First-principles data

compound & space group & case & method & result \\
\hline
rubidium potassium copper phosphide (RbKCuP) & P21/m, no. 11 & (10-1) surface & r²SCAN+rVV10 & electron affinity Eea calculated with a semilocal XC functional 0.13 eV; E_vac − E_VBM (semilocal DFT) 1.38 eV \\
yttrium bismuth chloride (YBiCl6) & Amm2, no. 38 & - & r²SCAN+rVV10 & effective hole mass mh* along the direction of largest mass 4.25 m_0; splitting between the top two valence bands at the VBM 0.29 eV; smallest vertical gap to the next band up among states near the conduction band edge 0.66 eV; minimum VB1–VB2 splitting over states near the VBM 0.11 eV \\